Computed values

When ordered Cs0.5Rb1.5Se in P-4m2 is calculated with r2SCAN, the lowest Γ-point phonon frequency excluding acoustic modes (imaginary reported as negative) is 44.68 cm^-1, the mean κ_lat (T = 300 K) is 1.135 W/m·K, the κ_lat ⊥ c at 300 K is 1.186 W/m·K, the c-axis component of the lattice thermal conductivity tensor at 300 K is 1.031 W/m·K and the isotropic average of the lattice thermal conductivity tensor at 300 K in the absence of isotopic disorder is 1.137 W/m·K.
When ZrWSe4 in P2/m is calculated with rVV10, the lowest Γ-point phonon frequency excluding acoustic modes (imaginary reported as negative) is 64.04 cm^-1.
We ran HSE06+D3(BJ) on PO2 in C2 and found that its lowest Γ-point phonon frequency excluding acoustic modes (imaginary reported as negative) is 23.29 cm^-1.
When Hf6PtAl2 in P-62m (at 4 GPa) is calculated with PET-MAD-S 1.6 (machine-learned potential), the lowest Γ-point phonon frequency excluding acoustic modes (imaginary reported as negative) is 83.19 cm^-1.